Computed values

beta-quartz GeO2 [P6222] by DFT-PBEsol → mass per unit volume 3.463 g/cm^3, unit cell dimension a 5.408 Å; vs experimental value: GeO2 (phase not stated): density = 4.25 g/cm³
TiSiC$_2$ [No. 186] by DFT-PBE → harmonic mean of the directional hole effective masses 0.604 mₑ
Zr$_3$TaSi$_8$ [No. 21] by DFT-r2SCAN → V/N 16.0 Å³/atom
SnMoS2Se2 [P3m1], +1.5% biaxial strain in the (0001) plane by DFT (LDA) → density of states within about 0.4 eV of the Fermi energy 0.227 states/eV per atom
cubic Li$_3$Bi by GW (G0W0 from PBE) → calculated direct band gap 1.761 eV
PtTi3Si4 [Amm2] by MACE-MPA-0 (machine-learned potential) (remark: without LO-TO splitting) → highest phonon wavenumber at q = 0 (without LO–TO splitting) 297 1/cm
BaCo$_2$F$_8$ [No. 139] by DFT-r2SCAN → calculated band gap on the k-point mesh, which may exceed the true gap (0 if below 0.1 eV) 0.73 eV
Al$_4$P$_3$As [No. 6] by GFN1-xTB (tight binding) → modulus of rigidity (Hill average) 35.27 GPa, Young's modulus (Voigt–Reuss–Hill average) 90.45 GPa, polycrystalline Poisson's ratio ν (Hill average) 0.282, hardness (Vickers, empirical estimate) 5.326 GPa, longitudinal sound velocity v$_l$ (polycrystalline) 6.595 km/s, polycrystalline transverse sound velocity 3.633 km/s